Simulation summary

We ran DFT (PBEsol) on MoNi2Al (space group P4/mmm) and found that its formation energy per atom is -0.34 eV atom⁻¹.
We ran HSE06 hybrid DFT on Ba4LiZn (space group P4/mmm) and found that its formation energy per atom is -0.05 eV atom⁻¹.
We ran SevenNet-l3i5 (machine-learned potential) on CuSnAsSb (space group R3m) and found that its formation energy per atom is 0.08 eV atom⁻¹.
We ran PET-MAD-S 1.6 (machine-learned potential) on TiNbAl (space group P6_3/mmc) and found that its formation energy per atom is -0.37 eV atom⁻¹.
We ran AM05 on CrAg8 (space group I4/mmm) (remark: doubtful: it includes the strain energy of another functional's geometry) and found that its formation energy per atom is 0.15 eV atom⁻¹.
We ran HSE06 hybrid DFT on K2ThPbSeS3 (space group Pm) and found that its formation energy per atom is -1.53 eV atom⁻¹.
We ran DFT (PBEsol) on ordered SrCaMg0.5Cd0.5AsSb (space group Cm) and found that its formation energy per atom is -0.97 eV atom⁻¹.
We ran r²SCAN+rVV10 on MnIrPtAl (space group F-43m) and found that its formation energy per atom is -0.80 eV atom⁻¹.
When ordered Mg0.5Cd0.25Zn0.25Te0.25Se0.75 (space group Pmm2) is calculated with DFT-LDA, the formation energy per atom is -0.80 eV atom⁻¹.
When ordered Mg0.2Hg0.8S0.2Se0.8 (space group R3m) is calculated with DFT (PBEsol), the formation energy per atom is -0.40 eV atom⁻¹.
When Hf2CuNi (space group Amm2) is calculated with DFT (PBEsol), the formation energy per atom is -0.30 eV atom⁻¹.
When Zr2MoRh (space group P4/mmm) is calculated with HSE06 hybrid DFT (remark: doubtful: it includes the strain energy of another functional's geometry), the formation energy per atom is -0.52 eV atom⁻¹.